HSE06, intrinsic part, bands filled at 300 K predicts that trigonal Ir2 Mg1 Sn2 (P3̄m1, No. 164) has a spin Hall conductivity (HSE06) of 448 ħ/e S/cm and a SHC for spin along the spin-current direction (HSE06) of 62 ħ/e S/cm.
r²SCAN gives hexagonal Ag2 B1 Pt2 (P6₃/mmc, No. 194) a net spin moment of 0.00 μB/atom.
r²SCAN predicts that monoclinic O4 Sn1 Ti1 (Pc, No. 7) has a net spin moment of 0.00 μB/atom.
r²SCAN predicts that HfTiO4 (C2/c) has a rigidity modulus of 97 GPa and an E of 256 GPa.
G0W0 from r2SCAN gives monoclinic S3 Sb1 Sc1 (P2₁/m, No. 11) a G0W0 Fermi surface complexity factor for electrons of 1.9, a G0W0 electron effective mass along the lightest direction of 0.32 m₀, a largest principal electron effective mass (G₀W₀) of 4.54 m₀, an assured N_v*K* for electrons from one-shot GW of 1.9 and an assured DOS mass m_d* for electrons from G₀W₀ of 1.12 m₀.
HSE06 predicts that rhombohedral Ge1 Si1 (R3̄m, No. 166) has a calculated E_g of 1.00 eV. In experiments on Si0.5Ge0.5 (alloy, amorphous), the optical gap is 1.43 eV (film, hydrogenated a-Si,Ge:H, about 50 at.% Ge, magnetron sputtered, Tauc plot).
r2SCAN with the coupling to phonons gives orthorhombic B6 Co1 Mg2 (Pmma, No. 51) (spin-orbit: if heavy) a r2SCAN electronic specific heat coefficient γ, including any spin-orbit correction of 4.43 mJ/(mol K²).
r2SCAN+U, at 0 K, by one route predicts that monoclinic Bi2 Fe1 O6 Sc1 (P2₁, No. 4) has a P_s of 80.4 μC cm⁻².
r²SCAN predicts that Zr2N (P42/mnm) has a heat of formation of -1.38 eV/atom.
r2SCAN+rVV10 predicts that the (211̄) surface of monoclinic CuC₂H₆SeCl (P2₁/c, No. 14) has a γ_surf of 0.17 J/m^2.
r2SCAN+rVV10 gives the (001) surface of monoclinic In1 Se4 Zr2 (P2/m, No. 10) a vacuum work function of 3.90 eV.
r2SCAN, from the optical spectrum predicts that tetragonal Mn2 Pa1 (I4/mmm, No. 139) has a conduction-electron plasma energy of 3.62 eV.